Relaxed structures from a DFT study of As on Al's site at the As core of the 90° Shockley partial in AlAs (F-43m)

They can include metastable forms and reference structures, such as a clean host or a free molecule. Learned potentials proposed many of the starting structures, and made any amorphous part.

The defect in the dipole's cell (Al287As289, charge -2), relaxed in r2SCAN:
576
Lattice="19.6482 -19.728 0.0167 22.0094 19.728 -0.0284 0 0 16.0645" pbc="T T T"
As 20.446 -16.858 0.014
Al 22.743 -16.031 0.016
As 22.638 -13.571 0.009
Al 18.026 -12.724 0.01
As 10.992 -10.276 0.017
As 17.983 -10.261 0.007
Al 20.304 -9.447 0.006
As 20.328 -6.986 0.006
As 27.188 -7.035 0.001
Al 22.648 -6.163 0.004
Al 29.49 -6.24 0.018
Al 8.606 -6.138 0.017
As 29.492 -3.819 0.023
As 8.513 -3.68 0.02
As 22.766 -3.704 -0.002
As 36.213 -3.71 0.041
Al 3.813 -2.875 0.014
Al 18.197 -2.864 0.001
Al 25.094 -2.875 -0.001
Al 28.031 0.281 0.012
Al 1.119 0.412 0.022
Al 7.936 0.398 0.041
As 21.207 2.875 -0.004
Al 30.718 3.503 0.015
Al 23.552 3.693 0
Al 16.692 3.772 0.001
As 30.694 6.029 0.025
As 16.754 6.216 0.007
As 23.648 6.158 -0.001
Al 19.052 7.016 0.001
Al 25.988 6.953 0.007
Al 33.005 6.958 -0.005
As 12.152 9.44 -0.008
As 26.007 9.425 -0.001
As 19.061 9.47 0.007
Al 28.336 10.247 0.01
Al 14.44 10.276 0.032
Al 21.365 10.285 -0.003
As 21.316 12.745 -0.004
As 28.3 12.719 -0.006
Al 16.678 13.558 0.017
Al 23.627 13.559 -0.01
As 23.51 16.019 -0.017
Al 18.845 16.856 -0.007
Al 31.723 -2.856 0.129
As 3.453 -0.425 0.078
As 31.434 -0.41 0.113
As 14.391 12.731 0.08
Al 13.971 0.624 0.253
Al 11.65 0.61 1.363
As 12.249 -3.582 1.86
As 34.871 -0.373 1.935
Al 24.377 0.393 1.938
As 10.976 2.938 1.924
As 16.992 -16.833 2.02
Al 19.303 -16.017 2.024
As 19.184 -13.558 2.018
As 26.076 -13.527 1.992
Al 14.521 -12.728 2.021
Al 21.493 -12.743 2.017
As 14.49 -10.254 2.013
As 21.444 -10.287 2.013
As 28.344 -10.269 1.997
Al 23.749 -9.464 2.013
Al 30.656 -9.487 2.012
Al 9.827 -9.42 2.03
Al 16.822 -9.433 2.018
As 30.631 -7.054 2.019
As 16.85 -6.967 2.021
As 23.756 -7.017 2.012
As 9.836 -6.923 2.021
Al 19.186 -6.154 2.015
Al 26.064 -6.216 2.011
Al 12.183 -6.067 1.953
As 26.119 -3.78 2.009
As 5.03 -3.685 2.029
As 19.312 -3.693 2.02
Al 21.654 -2.862 2.005
Al 28.397 -2.922 2.021
Al 35.044 -2.864 2.043
Al 14.691 -2.815 1.986
As 22.007 -0.414 1.989
Al 17.537 0.416 2.031
Al 39.342 0.44 1.987
As 32.024 2.728 2.045
As 24.726 2.85 1.99
As 4.239 2.864 2.004
As 17.772 2.878 2.006
Al 27.125 3.61 2
Al 20.079 3.707 2.007
Al 34.341 3.664 2.01
Al 6.501 3.754 1.966
Al 13.24 3.805 1.972
As 27.166 6.097 2.002
As 34.206 6.137 1.999
As 13.3 6.241 2.005
As 20.182 6.17 2.007
Al 29.521 6.888 2.031
Al 8.725 7.02 1.959
Al 15.602 7.015 2.012
Al 22.497 6.991 2.005
As 29.527 9.395 2.01
As 15.602 9.463 2.024
As 22.523 9.456 2.005
Al 17.898 10.282 2.011
Al 24.844 10.272 2.003
As 17.848 12.737 2.012
As 24.809 12.74 2
Al 20.143 13.56 2.002
Al 27.131 13.575 2.002
As 20.024 16.019 1.991
Al 22.317 16.847 1.987
As 22.008 19.304 1.99
Al 32.878 -6.125 2.095
Al 7.354 -2.801 2.062
As 28.934 -0.586 2.053
As 15.263 -0.42 2.062
Al 4.656 0.417 2.061
As 32.764 -3.649 2.203
As 7.033 -0.35 2.183
As 32.427 0.225 2.215
As 11.792 -0.392 3.675
Al 11.194 -2.764 3.929
Al 27.71 0.284 3.908
As 20.455 -16.856 4.032
Al 22.755 -16.031 4.032
As 22.639 -13.574 4.025
As 15.708 -13.543 4.029
Al 18.027 -12.729 4.027
Al 24.936 -12.748 4.017
As 10.99 -10.294 4.031
As 17.984 -10.269 4.023
As 24.884 -10.3 4.018
Al 20.303 -9.454 4.022
Al 27.187 -9.496 4.01
Al 13.312 -9.408 4.015
As 27.17 -7.066 4.019
As 20.326 -6.995 4.021
As 13.327 -6.916 3.994
Al 29.48 -6.313 4.032
Al 22.641 -6.169 4.018
Al 15.686 -6.122 4.028
Al 8.679 -6.022 4.031
As 29.429 -3.915 4.013
As 15.785 -3.655 4.037
As 22.747 -3.714 4.018
As 36.246 -3.712 4.017
As 8.709 -3.504 4.039
Al 3.791 -2.884 4.027
Al 25.066 -2.895 4.01
Al 18.168 -2.849 4.024
As 3.455 -0.429 4.021
As 25.36 -0.448 3.994
As 38.245 -0.406 3.996
Al 1.136 0.416 4.01
Al 14.088 0.395 4.037
Al 20.904 0.419 4.024
Al 35.92 0.457 3.979
As 28.26 2.739 4.02
As 14.329 2.869 3.964
As 21.218 2.874 4.009
As 35.523 2.896 4.036
As 7.575 3.01 4
Al 16.626 3.7 4.004
Al 23.561 3.69 3.993
Al 37.84 3.725 4.01
Al 9.874 3.788 3.954
As 30.694 5.968 4.026
As 9.866 6.233 3.961
As 16.722 6.162 4.014
As 23.66 6.161 4.004
Al 32.997 6.934 4.011
Al 12.162 7.031 4.006
Al 19.027 6.984 4.011
Al 25.998 6.968 3.997
As 19.047 9.444 4.012
As 26.029 9.448 4.003
As 12.149 9.467 4.014
Al 14.447 10.276 4.023
Al 21.353 10.27 4.01
Al 28.364 10.285 4.005
As 14.409 12.723 4.039
As 21.307 12.731 4.007
As 28.361 12.78 4.002
Al 23.616 13.549 4.004
Al 16.692 13.557 4.017
As 23.494 16.009 3.997
Al 18.869 16.859 3.999
As 18.559 -0.406 4.079
Al 30.706 3.41 4.093
Al 31.581 -2.878 4.281
Al 8.053 0.61 4.276
As 30.981 -0.51 4.831
Al 10.373 0.603 5.386
As 28.754 -0.659 5.908
As 34.813 -0.456 5.934
As 10.989 2.936 5.938
As 16.993 -16.845 6.049
Al 19.304 -16.023 6.045
As 19.181 -13.563 6.039
As 26.071 -13.531 6.04
Al 14.522 -12.72 6.033
Al 21.492 -12.746 6.035
As 14.491 -10.25 6.02
As 21.442 -10.289 6.032
As 28.34 -10.28 6.019
Al 23.748 -9.466 6.024
Al 30.647 -9.494 6.043
Al 9.826 -9.421 6.033
Al 16.824 -9.438 6.029
As 30.634 -7.064 6.049
As 16.854 -6.977 6.023
As 23.753 -7.018 6.029
As 9.834 -6.925 6.036
Al 19.188 -6.16 6.027
Al 26.062 -6.227 6.027
Al 12.179 -6.067 6.021
As 26.105 -3.789 6.033
As 5.007 -3.717 6.024
As 19.31 -3.702 6.024
As 12.238 -3.578 6.023
Al 28.414 -3.062 6.026
Al 21.647 -2.869 6.025
Al 35.101 -2.914 6.029
Al 7.318 -2.819 6.03
As 21.995 -0.422 6.032
Al 24.316 0.423 6
Al 39.373 0.429 6
As 4.228 2.867 6.03
As 17.747 2.875 6.018
As 24.696 2.871 6.01
Al 6.499 3.749 6.034
Al 13.275 3.735 5.98
Al 20.069 3.697 6.012
Al 27.074 3.658 5.982
As 27.15 6.132 6.008
As 13.296 6.187 5.998
As 20.174 6.162 6.018
As 34.21 6.162 6.025
Al 29.507 6.911 6.004
Al 8.723 7.006 5.982
Al 15.592 7.001 6.018
Al 22.494 6.98 6.01
As 22.517 9.446 6.015
As 29.521 9.41 6.009
As 15.595 9.453 6.026
Al 17.897 10.265 6.018
Al 24.84 10.259 6.01
As 17.855 12.718 6.012
As 24.798 12.724 6.009
Al 20.148 13.555 6.016
Al 27.119 13.553 6.003
As 20.033 16.014 6.005
Al 22.326 16.847 6.009
As 22.058 19.31 6.008
Al 32.925 -6.254 6.086
As 32.876 -3.824 6.127
Al 14.65 -2.792 6.064
As 6.757 -0.419 6.104
Al 4.486 0.404 6.069
Al 17.367 0.427 6.073
Al 34.303 3.695 6.055
As 14.981 -0.345 6.186
As 31.997 2.796 6.159
Al 32.529 0.37 6.456
As 10.226 -0.409 7.683
Al 10.829 -2.79 7.937
Al 27.832 0.395 7.929
Al 35.938 0.377 7.921
As 15.689 -13.558 8.045
As 22.644 -13.566 8.044
Al 18.014 -12.735 8.046
Al 24.932 -12.704 8.034
As 10.987 -10.274 8.05
As 17.976 -10.271 8.041
As 24.897 -10.257 8.034
Al 20.298 -9.452 8.04
Al 27.209 -9.459 8.027
Al 13.319 -9.431 8.032
As 13.356 -6.957 8.009
As 20.323 -6.99 8.04
As 27.219 -7.011 8.034
Al 22.643 -6.164 8.037
Al 8.605 -6.136 8.045
Al 15.704 -6.147 8.034
As 36.26 -3.78 8.02
As 15.832 -3.69 8.03
As 22.754 -3.703 8.039
Al 3.816 -2.88 8.048
Al 18.19 -2.864 8.036
Al 25.077 -2.874 8.029
As 18.56 -0.42 8.03
As 25.463 -0.424 7.978
As 38.266 -0.43 7.999
Al 20.88 0.427 8.021
As 28.238 2.836 7.998
As 35.498 2.827 8.046
As 7.638 2.871 8.013
As 21.201 2.879 8.027
As 14.41 3.02 8.016
Al 23.543 3.701 8.017
Al 37.813 3.706 8.03
Al 9.892 3.765 7.953
Al 16.692 3.774 8.028
As 30.657 6.097 8.042
As 9.861 6.207 7.984
As 16.752 6.22 8.031
As 23.644 6.164 8.025
Al 12.166 6.986 8.01
Al 19.053 7.015 8.028
Al 25.983 6.963 8.02
Al 32.991 6.961 8.027
As 12.155 9.422 8.019
As 26.004 9.432 8.024
As 19.059 9.469 8.031
Al 14.452 10.236 8.047
Al 28.335 10.248 8.019
Al 21.366 10.28 8.026
As 21.316 12.739 8.026
As 28.299 12.72 8.017
Al 16.704 13.503 8.026
Al 23.628 13.553 8.022
As 23.513 16.012 8.017
Al 18.871 16.833 8.017
As 20.457 -16.859 8.053
Al 22.751 -16.027 8.052
Al 29.533 -6.224 8.055
As 29.59 -3.772 8.05
As 8.512 -3.678 8.05
As 3.467 -0.429 8.118
Al 1.14 0.412 8.071
Al 7.936 0.395 8.073
Al 30.642 3.608 8.077
As 14.416 12.677 8.079
Al 31.905 -3.011 8.206
Al 13.974 0.622 8.283
As 32.481 -0.625 8.737
Al 11.652 0.607 9.394
As 34.767 -0.607 9.839
As 12.248 -3.578 9.892
As 26.074 -13.532 10.025
Al 21.494 -12.738 10.048
As 14.473 -10.281 10.045
As 21.451 -10.279 10.044
As 28.337 -10.284 10.03
Al 23.758 -9.45 10.044
Al 30.652 -9.528 10.041
Al 16.808 -9.449 10.05
As 30.636 -7.102 10.047
As 23.777 -6.996 10.041
Al 19.179 -6.159 10.049
Al 26.089 -6.188 10.037
Al 12.183 -6.062 9.985
As 26.172 -3.73 10.03
Al 21.643 -2.861 10.043
Al 28.486 -2.946 10.039
Al 14.689 -2.812 10.02
As 28.78 -0.486 9.954
As 21.983 -0.409 10.034
Al 24.333 0.422 9.991
Al 39.334 0.425 10.017
As 4.243 2.86 10.038
As 10.976 2.933 9.956
As 17.771 2.885 10.039
As 24.696 2.871 10.026
Al 34.198 3.57 10.036
Al 6.502 3.749 9.998
Al 20.08 3.713 10.043
Al 27.073 3.662 10.028
Al 13.242 3.8 10.004
As 27.147 6.136 10.034
As 34.154 6.075 10.027
As 13.301 6.234 10.037
As 20.18 6.176 10.041
Al 8.721 7.007 9.991
Al 15.605 7.005 10.044
Al 22.499 6.992 10.039
As 29.516 9.439 10.038
As 22.521 9.456 10.04
Al 17.901 10.268 10.046
Al 24.845 10.269 10.037
As 17.853 12.72 10.049
As 24.808 12.736 10.035
Al 20.146 13.549 10.037
Al 27.132 13.569 10.034
As 20.028 16.007 10.029
Al 22.319 16.84 10.023
As 22.005 19.297 10.026
As 17.001 -16.846 10.051
Al 19.308 -16.018 10.057
As 19.185 -13.559 10.05
Al 14.48 -12.766 10.051
Al 9.826 -9.405 10.059
As 16.843 -6.979 10.054
As 9.835 -6.911 10.052
Al 32.925 -6.307 10.136
As 5.031 -3.691 10.063
As 19.303 -3.696 10.055
Al 35.135 -3.036 10.055
Al 7.354 -2.804 10.095
As 15.263 -0.417 10.098
Al 4.662 0.414 10.1
Al 17.535 0.422 10.069
As 31.763 2.77 10.123
Al 29.491 6.952 10.052
As 15.604 9.449 10.059
As 32.881 -3.883 10.242
As 7.038 -0.353 10.219
Al 31.025 0.395 10.395
As 11.792 -0.39 11.708
Al 35.772 0.411 11.943
Al 24.936 -12.747 12.048
As 24.884 -10.297 12.049
Al 27.187 -9.498 12.041
Al 13.314 -9.401 12.044
As 27.172 -7.063 12.046
As 20.331 -6.994 12.049
As 13.329 -6.91 12.025
Al 22.648 -6.163 12.047
As 29.474 -3.93 12.029
As 22.764 -3.705 12.042
Al 25.086 -2.883 12.036
Al 11.194 -2.762 11.962
As 25.388 -0.428 12.018
As 38.149 -0.419 11.976
Al 1.13 0.413 12.044
Al 27.71 0.383 11.953
As 14.33 2.871 11.999
As 21.216 2.88 12.049
As 35.479 2.86 12.019
As 7.575 3.006 12.033
Al 16.627 3.703 12.041
Al 23.558 3.698 12.048
Al 37.812 3.701 12.015
Al 9.875 3.782 11.986
As 9.865 6.225 11.993
As 23.658 6.166 12.046
Al 12.161 7.018 12.04
Al 32.995 6.961 12.035
As 12.149 9.45 12.049
As 26.028 9.451 12.046
Al 21.352 10.269 12.049
As 21.304 12.73 12.049
As 28.36 12.786 12.04
Al 23.615 13.546 12.041
As 23.491 16.006 12.036
Al 18.865 16.851 12.031
As 20.462 -16.858 12.06
Al 22.759 -16.03 12.063
As 15.69 -13.563 12.052
As 22.639 -13.573 12.055
Al 18.014 -12.739 12.055
As 10.991 -10.274 12.059
As 17.98 -10.276 12.052
Al 20.301 -9.455 12.052
Al 29.488 -6.341 12.05
Al 15.687 -6.12 12.059
Al 8.679 -6.019 12.066
As 36.26 -3.758 12.096
As 15.785 -3.652 12.07
As 8.71 -3.502 12.073
Al 3.79 -2.888 12.062
Al 18.166 -2.846 12.059
As 3.451 -0.433 12.056
As 18.558 -0.402 12.118
Al 14.086 0.397 12.072
Al 20.902 0.425 12.074
As 28.227 2.819 12.054
Al 30.633 3.631 12.113
As 30.654 6.112 12.079
As 16.721 6.165 12.054
Al 19.027 6.988 12.051
Al 25.997 6.972 12.053
As 19.044 9.448 12.057
Al 14.457 10.23 12.078
Al 28.36 10.293 12.051
As 14.427 12.663 12.122
Al 16.702 13.517 12.069
Al 31.695 -3.047 12.231
Al 8.056 0.607 12.311
As 31.179 -0.638 12.638
Al 10.374 0.603 13.422
As 28.886 -0.635 13.827
As 28.337 -10.283 14.049
As 14.496 -10.243 14.048
As 26.128 -3.769 14.047
Al 28.446 -3.054 14.033
As 34.839 -0.457 13.985
Al 39.309 0.421 14.001
As 10.99 2.936 13.974
Al 13.275 3.736 14.016
Al 34.302 3.724 14.04
As 13.295 6.189 14.037
As 34.216 6.184 14.04
Al 8.722 7.004 14.012
As 24.799 12.724 14.047
Al 27.12 13.552 14.043
Al 22.315 16.851 14.043
As 22.014 19.312 14.024
As 16.986 -16.847 14.052
Al 19.299 -16.026 14.063
As 19.179 -13.565 14.064
As 26.07 -13.532 14.071
Al 14.53 -12.712 14.06
Al 21.49 -12.746 14.064
As 21.443 -10.287 14.062
Al 23.749 -9.461 14.054
Al 30.645 -9.497 14.072
Al 9.829 -9.416 14.071
Al 16.829 -9.434 14.059
As 30.623 -7.067 14.082
As 16.86 -6.973 14.053
As 23.759 -7.01 14.056
As 9.836 -6.921 14.07
Al 19.194 -6.156 14.057
Al 26.07 -6.216 14.055
Al 32.91 -6.246 14.134
Al 12.181 -6.064 14.054
As 5.007 -3.717 14.06
As 19.321 -3.699 14.052
As 12.239 -3.576 14.056
Al 21.661 -2.865 14.055
Al 35.076 -2.921 14.08
Al 7.318 -2.82 14.064
Al 14.65 -2.79 14.097
As 6.756 -0.419 14.139
As 22.029 -0.42 14.064
Al 4.485 0.404 14.1
Al 17.365 0.428 14.11
Al 24.365 0.414 14.064
As 31.995 2.848 14.065
As 4.228 2.866 14.062
As 17.747 2.876 14.054
As 24.705 2.867 14.059
Al 27.082 3.644 14.078
Al 6.499 3.748 14.065
Al 20.068 3.699 14.053
As 27.155 6.123 14.065
As 20.175 6.164 14.056
Al 29.5 6.936 14.097
Al 15.593 6.998 14.065
Al 22.494 6.982 14.054
As 15.597 9.449 14.092
As 22.518 9.447 14.054
As 29.519 9.428 14.066
Al 17.895 10.271 14.068
Al 24.841 10.259 14.053
As 17.848 12.727 14.082
Al 20.141 13.563 14.056
As 20.019 16.025 14.05
As 32.845 -3.811 14.217
As 14.98 -0.343 14.221
Al 32.585 0.445 14.276
As 10.225 -0.409 15.718
As 13.359 -6.954 16.04
Al 10.83 -2.791 15.971
As 25.568 -0.444 16
As 38.244 -0.408 16.038
Al 35.93 0.458 15.968
As 28.307 2.762 16.047
As 7.639 2.874 16.046
As 35.522 2.897 16.033
Al 37.84 3.728 16.04
Al 9.892 3.77 15.986
As 9.862 6.214 16.016
Al 12.165 7 16.045
As 15.706 -13.537 16.071
Al 24.926 -12.711 16.065
As 24.886 -10.268 16.065
Al 27.196 -9.473 16.057
Al 13.324 -9.428 16.062
Al 15.708 -6.144 16.064
As 15.837 -3.688 16.06
As 18.57 -0.421 16.058
Al 20.895 0.421 16.05
As 14.41 3.021 16.051
